{"compound": "CsTlPdSe2", "space_group": "Imm2", "method": "r2SCAN meta-GGA", "ΔH_f [eV atom⁻¹]": -0.74}